Computed values

formula	symmetry	theory	remark	lowest q = 0 optical phonon frequency ν<sub>opt</sub> (minus sign if imaginary) [1/cm]
LaAl<sub>2</sub>C<sub>2</sub>	P-3m1	MACE-MPA-0 (machine-learned potential)	-	119.9
LaYIrGa	Amm2	DFT (PBEsol)	-	38.46
V<sub>2</sub>Pt<sub>3</sub>Pd	Cmmm	MACE-MPA-0 (machine-learned potential)	-	83.81
ZrTa<sub>5</sub>Ru<sub>6</sub>	P2/m	DFT (PBEsol)	-	79.93
Fe<sub>2</sub>Co<sub>3</sub>Ni<sub>2</sub>	C2/m	DFT (PBEsol)	-	158.8
B<sub>4</sub>CO<sub>4</sub>	I-4	MACE-MPA-0 (machine-learned potential)	-	328.7
Ca<sub>2</sub>Cu<sub>2</sub>Ga	C2/c	DFT (PBEsol)	-	83.73
Mo2SeTe3	Cm	rVV10	-	22.27
TiNbAu	P4/nmm	DFT (PBEsol)	-	83.45
Fe<sub>2</sub>PtAu	P4/mmm	SevenNet-l3i5 (machine-learned potential)	-	64.10
ordered PbS<sub>0.2</sub>Te<sub>0.8</sub>	R-3m	DFT (PBEsol)	-	30.49
Rh4Ni3Ge	I4/mmm	PET-OMat-S (machine-learned potential)	-	105.7
ordered Hg<sub>0.5</sub>Zn<sub>0.5</sub>S<sub>0.75</sub>Te<sub>0.25</sub>	P3m1	Stillinger-Weber (force field)	-	35.05
VCr<sub>5</sub>	Cmmm	DFT (PBEsol)	-	186.6
Ba<sub>2</sub>SrMg	P4mm	DFT (PBEsol)	-	42.84
ScSbSeTe<sub>2</sub>	C2/m	rVV10	-	39.25
PdAu<sub>2</sub>Zn<sub>6</sub>	C2/m	PET-MAD-S 1.6 (machine-learned potential)	-	61.92
Ti<sub>2</sub>Cu<sub>3</sub>Al	P6<sub>3</sub>/mmc	MACE-MPA-0 (machine-learned potential)	-	64.77
Ti<sub>4</sub>GaC<sub>2</sub>Se	P-6m2	PET-MAD-S 1.6 (machine-learned potential)	-	99.08
Ru<sub>2</sub>PtAl<sub>3</sub>	Cmmm	DFT (PBEsol)	-	111.7
Ag<sub>2</sub>CuAl<sub>2</sub>	Imm2	EAM (force field)	doubtful: it relaxed to a cell whose proportions differ from the given one's by over 8%	75.23
LaAg<sub>2</sub>Zn<sub>2</sub>	I4/mmm	MACE-MPA-0 (machine-learned potential)	-	66.90
In<sub>5</sub>Al	Cmmm	DFT (PBEsol)	-	26.26
LaCuGa	P-62m	PET-OMAD-S (machine-learned potential)	-	68.24